Simulation summary

HSE predicts that oxygen-vacancy–fluorine complex near the amorphous SiO₂/amorphous InGaZnO₄ interface (model no. 2) (z = 2.3 Å into amorphous InGaZnO₄, with z = 0 at interface 1) (remark: one site in one model; the defect moves or rebonds away from this site; an unsure charge correction; a lower structure may be missing; not checked against measurements) has a binding energy (positive if bound) relative to interstitial F 7.0 Å into the amorphous InGaZnO4 (Fermi level at the VBM of amorphous InGaZnO4) of -2.72 eV, a binding energy (positive if bound) relative to interstitial F 7.0 Å into the amorphous InGaZnO4 (Fermi level at mid-gap of amorphous InGaZnO4) of 0.36 eV and a binding energy (positive if bound) relative to interstitial F 7.0 Å into the amorphous InGaZnO4 (Fermi level at the CBM of amorphous InGaZnO4) of 0.36 eV.